r²SCAN+rVV10 gives Hf0.25Zr0.75O2:La (12.5 cat%) in the monoclinic P21/c phase with compensating V_O on 3.12% of sites (zero stress, one Zr21Hf7La4O62 special quasirandom structure (SQS)) a density of 6.757 g/cm³ and an effective polar phonon frequency of 321 cm-1.
HSE06 gives Ca on Zr's site next to Cl on O's site in monoclinic ZrO2 in P21/c (charge -2, spin 1/2, on the O site with 3 Zr at a mean 2.09 Å, about C1 symmetry) a net spin on all the Ca atoms of 0.00 electrons, a net spin on all the Cl atoms of 0.01 electrons, a net spin on all the O atoms of 0.28 electrons and a net spin on all the Zr atoms of 0.71 electrons.
DD-r²SCAN gives Al incorporated on the Ga sublattice paired with Mg incorporated on the Ga sublattice in β-Ga2O3 (minimum-energy configuration at every charge state) (remark: not checked against measurements) a relaxation volume (charge -1, Fermi level at the valence band top) of -0.2 Å³, a relaxation volume (charge -1, Fermi level at the conduction band bottom) of -7.4 Å³, a slope of the formation energy with tensile biaxial strain in the (001) plane (charge -1, Fermi level at the valence band top) of -10 meV/% and a slope of the formation energy with tensile strain under uniaxial stress along [100] (charge -1, Fermi level at the valence band top) of -3 meV/%.
PBEsol + Kubo-Greenwood predicts that amorphous-phase Ti30Si45C25 (melt-quench model, fixed atomic positions) (remark: the same calculation in r2SCAN missed its lab check on glasses; glasses richer in Si come out far too low; some light atoms bonded to each other; not fully relaxed; a learned potential made the glass) has a residual resistivity of 187 μΩ cm.
ωB97M-V/C-PCM//B3LYP-D4 with no outer waters and a literature proton hydration energy gives the ionization equilibrium [Sr(NO3)(H2O)8]⁺ ⇌ H⁺ + [Sr(NO3)(OH)(H2O)6] + H2O in aqueous media (ligand, in any protonation state: nitrate) (remark: the same calculation in ωB97M-V/SMD missed its lab check) a pKa at 25 °C of 16.3.
G0W0@ωB97X-D3(BJ)//ωB97X-D3(BJ) gives gaseous Hf(MeCp)2Me (name: methylbis(methylcyclopentadienyl)hafnium) (remark: not checked against measurements) a binding energy of occupied level 13 (counted from the highest, with levels of like energy grouped) of 16.6 eV, a binding energy of occupied level 14 (counted from the highest, with levels of like energy grouped) of 17.6 eV, a binding energy of occupied level 15 (counted from the highest, with levels of like energy grouped) of 18.0 eV, a binding energy of occupied level 16 (counted from the highest, with levels of like energy grouped) of 20.5 eV, a binding energy of occupied level 17 (counted from the highest, with levels of like energy grouped) of 21.3 eV and a binding energy of occupied level 18 (counted from the highest, with levels of like energy grouped) of 22.3 eV.
r²SCAN molecular dynamics gives the recoil ejection of SiF2(NH2)(NH3) from the surface of a-Si3N4 with NH2 and NH (reconstructed) + 6.9 HF nm⁻² (kick along the outward normal to the group fragment of 1 Si, 2 F, 2 N and 5 H as a whole, which has 1 Si-N bond to the surface and whose Si lies 1.24 Å below the highest atom, 1.16 nm² cell at 0 K) (remark: not checked against measurements; may be off, as the trajectory didn't conserve energy well; a learned potential made the glass; the threshold for a recoil of one of its atoms alone could be quite different) a threshold recoil energy (at which the Si leaves as SiF2(NH2)2(NH3)) of 7.77 eV.
RPBE//rev-vdW-DF2 predicts that adsorbed CH3C(CH2)NCH2 on Ni–Si-terminated NiSi(010) (lattice constants ordered b < a < c) (remark: the same calculation in rev-vdW-DF2 missed its lab check) has an adsorption energy (negative if bound) of -2.14 eV and a formation energy (against CH4(g), NH3(g) and H2(g)) of 3.86 eV.
r²SCAN + T-matrix and Boltzmann transport predicts that W incorporated on the Ge sublattice in zinc blende GeSi (single-mode RTA at T = 300 K, ordered approximant, net defect charge -2 e, 1×10²⁶ defects/m³, e-ph scattering omitted) (remark: this method missed its lab check on dopants that give free carriers; the real, disordered material conducts heat much less well) has a phonon frequency (below which 50% of the heat is carried) of 1.4 THz and a phonon mean free path (below which 50% of the heat is carried) of 550 nm.
TASK gives V_O–F complex near the a-Al2O3/a-SiO2 interface (in the amorphous Al2O3, 2.1 Å away from interface 1) (remark: one site in one model; a metastable level in HSE06; includes a wider rearrangement of the stack; the same calculation in HSE06 missed its lab check) a transition level above valence band of amorphous Al2O3 (0/-1) of 3.68 eV.
r2SCAN gives MgZnO2 (Pmc21) with Ce replacing 6.25% of the Mg atoms, i.e. 1.3×10²¹ Ce atoms per cm³ (ordered alloy, periodic dopants in charge state q = 0, undoped lattice parameters from r2SCAN, w/o SOC) (remark: not checked against measurements; dopant states pin the Fermi level, so the carrier count is an estimate) a dopant scattering potential for electrons (rms matrix element times cell volume, between states 0.74 Å⁻¹ apart and 1.26 eV from the band edge) of 50 eV Å³.
TASK on r²SCAN geometries predicts that 4H-SiC (P63mc) with a substitutional V concentration of 1.3×10²¹/cm³ (2.78% of Si lattice sites) (ordered array of neutral impurities on quasi-cubic (k) sites, 4 nearest-neighbor C, pure host's r2SCAN lattice, local symmetry C_1h, spin-orbit coupling neglected) (remark: not checked against measurements; another form is close in energy, and other methods may prefer it) has a mean energy of the minority-spin V d level in the conduction band (above the valence band edge) of 3.64 eV, a bottom of the minority-spin V d level in the conduction band (above the valence band edge) of 2.78 eV, a top of the minority-spin V d level in the conduction band (above the valence band edge) of 5.50 eV, a filling of the minority-spin V d level in the conduction band of 0.0 % and a share on V of the minority-spin V d level in the conduction band of 59 %.
r²SCAN+rVV10 gives a polar Pca2_1 Hf0.5Zr0.5O2(001) slab between the (0001) faces of two hafnium electrodes shorted together (8 cation planes thick, ordered alloy, hcp Hf strained to fit the film, abrupt single-domain model, polarization counted from cubic fluorite, polarized from bottom to top, with one O moved from the film's outermost layer into the electrode at the top interface, one per 79 Å², neutral cell, planes counted from the interface that the polarization points away from) (remark: not checked against measurements; the electrode is strained by up to 5.1%) an out-of-plane polar cation-anion offset in cation plane 2 of 0.29 Å, an out-of-plane polar cation-anion offset in cation plane 3 of 0.30 Å, an out-of-plane polar cation-anion offset in cation plane 4 of 0.30 Å, an out-of-plane polar cation-anion offset in cation plane 5 of 0.31 Å, an out-of-plane polar cation-anion offset in cation plane 6 of 0.31 Å and an out-of-plane polar cation-anion offset in cation plane 7 of 0.31 Å.
rev-vdW-DF2 predicts that an ordered monolayer of the alcohol C10H5F17O (R-OH → RO* + ½ H2, R = 1H,1H,2H,2H-perfluorodecyl) on bare Ru(0001) substrate (remark: this kind of calculation missed its lab check) has a packing density with the lowest energy per molecule (out of 2.27, 2.65 and 3.17) of 2.65 molecules/nm².
r2SCAN predicts that a Ga atom (with a share of the trapped electrons; neighbours O at 1.86, 1.93 and 2.14 Å; nearest metal Zn at 2.33 Å; 1.82 Å from the defect) at an O vacancy holding one H (charge -1; as H on metal; the missing O was bonded to 1 In, 1 Ga and 2 Zn; nearest metals Ga at 1.8 Å, Zn at 1.8 Å, In at 2.4 Å, Zn at 2.4 Å and Ga at 2.6 Å) in amorphous In-Ga-Zn-O (In:Ga:Zn = 3:2:1) (remark: not checked against measurements; a learned potential made the glass; it may ionize in a larger cell; metals trap two of the electrons, and in HSE06 such forms are almost never as stable as charge +1; without the cell's charged background, about 0.2 eV higher per unit of positive charge; with the core hole its sign may differ) has an initial-state Ga 1s binding-energy shift (relative to its element's mean in the defect-free film) of -0.18 eV and an initial-state Ga 1s binding-energy shift (relative to the same atom without the defect) of -0.52 eV.
DD-PBE0 on HSE06 geometries predicts that As incorporated on the Ge sublattice paired with a vacant Ge site in tetragonal GeO2 (charge -2, spin 1/2, about C1 symmetry, nucleus: Ge with 6 O at 1.74 to 1.97 Å, 1.91 Å from the atom with the most spin) (remark: the isotropic part lacks core polarization) has an isotropic ⁷³Ge hyperfine coupling a of 10.1 MHz and an axial ⁷³Ge hyperfine coupling b (A∥ = a + 2b) of 0.34 MHz.
DD-r²SCAN gives interstitial Rh in zinc-blende GaAs in F-43m (in its lowest form at each charge) a lowest principal value of the elastic dipole (positive if it expands the crystal) (charge -1, Fermi level at the valence band top) of 5.0 eV, a middle principal value of the elastic dipole (positive if it expands the crystal) (charge -1, Fermi level at the valence band top) of 5.0 eV and a highest principal value of the elastic dipole (positive if it expands the crystal) (charge -1, Fermi level at the valence band top) of 5.6 eV.
r²SCAN with a full core hole predicts that an O atom (of a hydroxyl; neighbours Ga at 1.84 Å (which has 4 O), Ga at 1.95 Å (5 O); H at 0.977 Å; 0.98 Å from the defect) at interstitial H (charge +1; as a hydroxyl; nearest metals Ga at 2.4 Å, Ga at 2.4 Å, Ga at 2.8 Å, Zn at 2.9 Å and Ga at 3.0 Å) in amorphous Ga-Zn oxide (Ga:Zn = 5:1) (1 eV broadening, energy scale calibrated to ZnO's measured peak) (remark: not checked against measurements; a learned potential made the glass) has a peak cross-section of the O K-edge absorption (1st of 2 peaks) of 1.41 Mb and a peak cross-section of the O K-edge absorption (2nd of 2 peaks) of 0.70 Mb.
LAK on r²SCAN geometries gives an In atom (bonded to 6 O; 3.59 Å from the defect) at interstitial H (charge -1; as H on metal; nearest metals In at 1.8 Å, Zn at 2.0 Å, Ga at 2.7 Å, In at 2.8 Å and Zn at 2.9 Å) in amorphous In-Ga-Zn-O (In:Ga:Zn = 3:1:2) (remark: such values missed their lab check, which had only other elements; a learned potential made the glass; usually not the lowest form at this charge; includes a lasting rearrangement of the glass) a quadrupole coupling C_Q of ¹¹⁵In of 156 MHz.
harmonic transition-state theory on optB88-vdW//rev-vdW-DF2 gives HCOOH* → COOH* + H* on Mo(321) already carrying 9.0 × 10¹⁴ CO/cm² (lateral cell area: 1.11 nm²) (remark: the same calculation in rev-vdW-DF2 missed its lab check on clean surfaces' barriers; the layer has a lower arrangement that the search missed; the layer rearranges into a higher form than its reference, and a lower one may exist; the search may have missed a lower arrangement of the layer; any barrier to entering the layer is left out) a log10 of the reaction probability per collision from the gas (300 °C, if the layer doesn't block it) of 0.0.
ωB97M-V//r²SCAN+rVV10 predicts that CoCp2 adsorbed on amorphous Al2O3 with 7.2 F per nm² (coverage 0.90 per nm², intact) (remark: not checked against measurements; one small patch, and a learned potential made the glass; the surface is metastable, as it has a lower form) has an adsorption energy (negative if bound) of -1.22 eV.
rev-vdW-DF2 gives the CH3N/Pt(111) adsorption system a net Bader charge on the adsorbate of -0.32 e, a work function change on adsorption (one adsorbate per 1.29 nm²) of -0.54 eV and a highest harmonic wavenumber of the adsorbate of 3008 cm-1.
r²SCAN+rVV10//rev-vdW-DF2 predicts that the reaction Rh(C2H4)2(acac)* → Rh(CH3C(O)CHC(CH2)O)(C2H4)2* + H* on Rh(100) (acac: acetylacetonate) (remark: the same calculation in rev-vdW-DF2 missed its lab check) has an activation barrier from the adsorbed reactant of 0.50 eV and an energy of the transition state relative to the gas-phase reactant of -3.24 eV.
LAK ΔSCF on r²SCAN geometries predicts that an O atom (of a hydroxyl; neighbours Ga at 1.87 Å (which has 4 O), Zn at 1.94 Å (4 O); H at 1.002 Å; 1.0 Å from the defect) at interstitial H (charge -1; as a hydroxyl; nearest metals Ga at 2.3 Å, Zn at 2.4 Å, In at 3.0 Å, Ga at 3.1 Å and In at 3.1 Å) in amorphous In-Ga-Zn oxide (In:Ga:Zn = 1:1:2) (remark: a learned potential made the glass; it may ionize in a larger cell; metals trap two of the electrons, and in HSE06 such forms are almost never as stable as charge +1; without the cell's charged background, about 0.2 eV higher per unit of positive charge) has a core-level O 1s binding-energy shift (relative to its element's mean in the defect-free film) of 1.23 eV.
r²SCAN-D4/SMD//B3LYP-D4 gives the aqueous cleavage of the Hf-N bond of Hf(OH)3-NHHf(OH)3 (a cluster model of the oxidised surface of a nitride of Hf) by water (3 further explicit waters, in pure water, hydrolysis) (remark: this method missed its lab check; the change with temperature is unreliable; the metal has fewer neighbors than in many solids, so may react far more easily than its film; the metal may hold too few waters; ωB97M-V's barriers on metals are below measured ones; forms with a further bridge, which can be much lower, were left out) a log10 of the Eyring rate per bond in s⁻¹ (80 °C, in pure water) of 3.5 and a log10 of the Eyring rate per bond in s⁻¹ (160 °C, in pure water) of 5.0.
HSE06 gives As at a substitutional site paired with Ga at a substitutional site in diamond-cubic Ge (minimum-energy configuration at every charge state) a change in formation energy at a hydrostatic volume change of -1.5% (charge 0) of 10 meV, a change in formation energy at a hydrostatic volume change of +1.5% (charge 0) of -10 meV, a change in formation energy at -2% biaxial strain in the (001) plane in the most favourable orientation (charge 0) of 13 meV, a change in formation energy at +2% biaxial strain in the (001) plane in the most favourable orientation (charge 0) of -21 meV, a change in formation energy at -1% strain under uniaxial stress along [110] in the most favourable orientation (charge 0) of 3 meV and a change in formation energy at +1% strain under uniaxial stress along [110] in the most favourable orientation (charge 0) of -5 meV.
r2SCAN gives ZnCu in Pm-3m (tensile axis ∥ [111], all other σ_ij = 0) a volume change (at 1% tensile strain) of 0.6 % and a volume change (at 2.5% tensile strain) of 1.5 %.
r2SCAN predicts that an O atom (bonded to 1 In and 2 Ga; 3.47 Å from the defect) at an O vacancy holding one H (charge -1; as H on metal; the missing O was bonded to 1 In, 2 Ga and 1 Zn; nearest metals Ga at 1.5 Å, Zn at 1.7 Å, In at 2.4 Å, Ga at 2.5 Å and Ga at 2.9 Å) in InGaZnO4 in the amorphous state (remark: such values missed their lab check; a learned potential made the glass; it may ionize in a larger cell; metals trap two of the electrons, and in HSE06 such forms are almost never as stable as charge +1) has a quadrupole coupling C_Q of ¹⁷O of 4.42 MHz and a field-gradient asymmetry η of 0.49.
r²SCAN+rVV10 on r²SCAN geometries gives one impact of a neutral 25 eV F atom on monoclinic HfO2(-111) after fluorination to a coverage of 18.3 F/nm² (normal incidence, aimed 0.1 Å from the highest Hf atom, on a line passing 0.54 Å from an F 1.8 Å above the top and 0.10 Å from an Hf at the top, slab at 0 K, at the moment of greatest force on the projectile) (remark: not checked against measurements; one trajectory, not a mean) a potential energy (relative to the slab at rest and the projectile far away) of 10.56 eV.
TASK on r²SCAN geometries predicts that Sb_Zn-doped Zn2SnO4 (P4122) at 12.5% site fraction, 3.1×10²¹ Sb/cm³ (neutral dopant in a periodic supercell, site coordinated by 4 O, undoped r2SCAN lattice parameters, site symmetry 2, without SOC) (remark: the same calculation in HSE06 missed its lab check) has a computed change in the band gap (undoped host with as many electrons in jellium) of -0.104 eV, a rise of the absorption edge (undoped host with as many electrons in jellium) of 1.738 eV, an optical effective mass (undoped host with as many electrons in jellium) of 0.605 m_e and a unscreened plasma energy (undoped host with as many electrons in jellium) of 2.65 eV.
optB86b-vdW on r²SCAN geometries predicts that vacancy-assisted Re migration in TiSi2 in Cmcm (substituting for Ti, with an Ti vacancy partner, cell setting a < c < b) (remark: the same calculation in r2SCAN missed its lab check; an upper bound) has an activation energy of diffusion at a fixed vacancy concentration of 4.34 eV.
LAK on r²SCAN geometries predicts that a Ga atom (bonded to 4 O; 2.90 Å from the defect) at interstitial H (charge +1; as a hydroxyl; nearest metals Zn at 2.3 Å, Ga at 2.4 Å, Ga at 2.9 Å, Zn at 3.0 Å and Ga at 3.1 Å) in amorphous oxide of Ga and Zn in the atomic ratio 2:1 (remark: such values missed their lab check; a learned potential made the glass; includes a lasting rearrangement of the glass) has a quadrupole coupling C_Q of ⁷¹Ga of 15.8 MHz.